Simulation summary

Within ωB97M-V//ωB97X-D3(BJ), the gas-phase reaction e + CH₂Cl → CH₂ + Cl⁺ + 2e (remark: not checked against measurements) is found to have a thermodynamic threshold energy at 0 K of 17.09 eV. Within ωB97M-V//ωB97X-D3(BJ), the gas-phase dissociative electron attachment e⁻ + GeCl4(NHMe2) → GeCl4⁻ + HNMe2 (remark: not checked against measurements) is found to have a thermodynamic threshold energy at 0 K of -1.59 eV. Within ωB97M-V//ωB97X-D3(BJ), the gas-phase dissociative ionization e⁻ + SnH3(SiMe3) → SnH3 + SiMe3⁺ + 2 e⁻ (remark: not checked against measurements) is found to have a thermodynamic threshold energy at 0 K of 9.03 eV. the gas-phase dissociative electron attachment e⁻ + InMe(NEtMe) → InMe⁻ + NEtMe was studied in PBE0-D3(BJ)//ωB97X-D3(BJ) (remark: not checked against measurements), where its thermodynamic threshold energy at 0 K equals 0.80 eV. Within CCSD(T)//ωB97X-D3(BJ), the H⁻ + PH(SiH₃)⁺ (rearranged) ion-pair channel of gas-phase PH₂(SiH₃) under electron impact (remark: not checked against measurements) is found to have a thermodynamic threshold energy at 0 K of 10.46 eV. the gas-phase DI channel e⁻ + VF₄ → 2e⁻ + VF₃⁺ + F was studied in PBE0-D3(BJ)//ωB97X-D3(BJ) (remark: not checked against measurements; a structure keeps a stray imaginary mode), where its thermodynamic threshold energy at 0 K equals 14.66 eV. Within r²SCAN-D4//ωB97X-D3(BJ), the gas-phase dissociative electron attachment e⁻ + SnCl2(NH2) → SnCl2⁻ + NH2 (remark: not checked against measurements) is found to have a thermodynamic threshold energy at 0 K of -0.35 eV. Within CCSD(T)//ωB97X-D3(BJ), dissociative electron attachment to gas-phase TiH₂Cl₂ yielding Cl⁻ and TiH₂Cl (remark: not checked against measurements; some of this molecule's thresholds have a large triples correction) is found to have a thermodynamic threshold energy at 0 K of 0.95 eV. Within r²SCAN-D4//ωB97X-D3(BJ), gas-phase SiH₃⁺ formation via e⁻ + Ga(SiH₃)₂ → Ga(SiH₃) + SiH₃⁺ + 2e⁻ (remark: not checked against measurements) is found to have a thermodynamic threshold energy at 0 K of 9.90 eV. dissociative electron attachment to gas-phase C₂H₅F yielding F⁻ and C₂H₅ (parent molecule: fluoroethane) was studied in r²SCAN-D4//ωB97X-D3(BJ) (remark: not checked against measurements), where its thermodynamic threshold energy at 0 K equals 1.34 eV. the gas-phase dissociative electron attachment e⁻ + Te(iPr)F → Te(iPr) + F⁻ was studied in ωB97M-V//ωB97X-D3(BJ) (remark: not checked against measurements; a structure keeps a stray imaginary mode), where its thermodynamic threshold energy at 0 K equals 0.24 eV. Within r²SCAN-D4//ωB97X-D3(BJ), dissociative electron attachment to gas-phase SiH(NH₂)₃ producing SiH(NH₂)₂⁻ and NH₂ (remark: not checked against measurements) is found to have a thermodynamic threshold energy at 0 K of 3.82 eV.